formula	case	functional	remark	result
clean W(110)	reaction [C4H10O3P]H* + MoF6 → [C4H10O3P]MoF5* + HF at a full inhibitor layer of butylphosphonic acid (bound by BuPO3H2 → PC4H10O3* + ½ H2; 5.4 per nm²), simulation cell cross-section 1.48 nm²	r2SCAN+rVV10	an unconfirmed saddle; its electronic state is in doubt	H–F distance of the forming or breaking bond in the activated complex 1.17 angstrom; Mo–O distance of the forming or breaking bond in the activated complex 2.88 angstrom; O–H distance of the forming or breaking bond in the activated complex 1.16 angstrom; Mo–F distance of the forming or breaking bond in the activated complex 3.46 angstrom
Si(100)-(2×1) surface with one OH and one H per dimer and all OH groups aligned on one side of the row	reaction Ru(dmbd)(CO)3 → Ru(dmbd)(CO)2* + CO (Ru(dmbd)(CO)3 = tricarbonyl(2,3-dimethylbutadiene)ruthenium), simulation cell cross-section 1.18 nm²	optB88-vdW//r2SCAN+rVV10	r2SCAN+rVV10 missed its lab check on barriers	transition-state energy relative to the adsorbed state 1.67 eV; ΔE_TS (vs. separated reactants) 0.83 eV
a-SiO2 (4.1 OH/nm²)	reaction CoCp(CO)2 → Co(C5H5)(CO)* + CO (CoCp(CO)2 = dicarbonyl(cyclopentadienyl)cobalt) at a full inhibitor layer of acetic acid (bound by AcOH + OH* → C2H3O2* + H2O; 3.4 per nm²), A = 1.45 nm², P = 10 Pa	transition-state theory on ωB97M-V//r2SCAN+rVV10	not checked against measurements; from a constrained structure, not a true saddle; one patch of a glass that a learned potential made; the slab has a lower form; with estimated vibrations	log10 of the site-normalised net rate (s⁻¹) at 150 °C, parallel reactions not considered -15.1; log10 of the site-normalised net rate (s⁻¹) at 250 °C, parallel reactions not considered -12.2; log10 of the site-normalised net rate (s⁻¹) at 350 °C, parallel reactions not considered -10.3
amorphous Si3N4 with 4.3 NH2 and 4.3 NH per nm², carrying the product of N-H* + Ru(EtCp)(NC4H4) → N-Ru(EtCp)* + pyrrole	reaction Ru(EtCp)* + H2 → RuH* + EtCpH, simulation cell cross-section 1.16 nm²	optB88-vdW//r2SCAN+rVV10	not checked against measurements; its edge-sharing tetrahedra may be unusually reactive; one patch of a glass that a learned potential made; the precursor's own reaction is doubtful; the slab has a lower form	reaction energy from the separated reactants to the adsorbed products 0.58 eV; reaction energy from the separated reactants to the separated products 3.12 eV; reaction energy from the separated reactants to the separated products, with the surface annealed 3.05 eV; energy required to desorb the gaseous product 2.53 eV
Cl-terminated monoclinic HfO2(-111) (2.3 terminal and 6.9 bridging Cl nm⁻²)	reaction Ru(tmm)(CO)3 → Ru(tmm)(CO)2* + CO (Ru(tmm)(CO)3 = tricarbonyl(trimethylenemethane)ruthenium), A = 1.31 nm², P = 10 Pa	transition-state theory on HSE06-D3(BJ)//r2SCAN+rVV10	not checked against measurements; includes the strain of a crowded layer	E_A (Arrhenius) for volatile product desorption at 250 °C 0.16 eV; log10 of the desorption rate constant of the gaseous product in s⁻¹ at 250 °C 12.4
clean a-Al2O3 surface	reaction Ru(dmbd)(CO)3 → Ru(dmbd)(CO)2* + CO (Ru(dmbd)(CO)3 = tricarbonyl(2,3-dimethylbutadiene)ruthenium), simulation cell cross-section 1.11 nm²	HSE06-D3(BJ)//r2SCAN+rVV10	not checked against measurements; one patch of a glass that a learned potential made	reaction energy from the separated reactants to the adsorbed products -0.25 eV; reaction energy from the separated reactants to the separated products 0.03 eV; energy required to desorb the gaseous product 0.28 eV
clean TiN(100) surface	tricarbonyl(cycloheptatriene)molybdenum adsorbed on a full inhibitor layer of bis(dimethylamino)dimethylsilane (bound by SiMe2(NMe2)2 → SiC4H12N* + C2H6N*; 1.1 per nm²), less one molecule per cell,, A = 1.78 nm², P = 10 Pa	transition-state theory on rev-vdW-DF2//r2SCAN+rVV10	not checked against measurements; with estimated vibrations	log10 θ_mol,eq (fractional, non-reactive) at 250 °C -0.6
a-MoO3 surface (4.1 OH nm⁻²) representing the native oxide of molybdenum	reaction [C4H9S]* + Ru(tmm)(CO)3 → [C4H9S]Ru(tmm)(CO)2* + CO (Ru(tmm)(CO)3 = tricarbonyl(trimethylenemethane)ruthenium) at a full inhibitor layer of butanethiol (bound by BuSH + OH* → C4H9S* + H2O; 4.1 per nm²), simulation cell cross-section 1.46 nm²	rev-vdW-DF2//r2SCAN+rVV10	not checked against measurements; from a constrained structure, not a true saddle; one patch of a glass that a learned potential made	ΔE_TS (vs. separated reactants) 1.74 eV; transition-state energy relative to the adsorbed state 2.39 eV